Computed values

Crystal & Symmetry & Case & Functional & Remark & Q (V_Ni mechanism, equilibrium, Ni-rich, from the most stable site) [eV] & Activation energy for Ni-vacancy-mediated diffusion at equilibrium under Si-rich conditions, referenced to the most stable site [eV] \\
\hline
Ni3Si (trinickel silicide) & Pm-3m & Zn in solid solution, chemical potentials bounded by the elemental phases or spontaneous vacancy formation, competing compounds not considered & RPBE on r2SCAN geometries & the same calculation in r2SCAN missed its lab check; this route is in doubt & 3.04 & 1.62 \\
Ni2Si & Pnma & dissolved Os, rich limits set by the pure elements or spontaneous vacancies, ignoring other compounds & r2SCAN meta-GGA & this method missed its lab check & 2.72 & 1.93 \\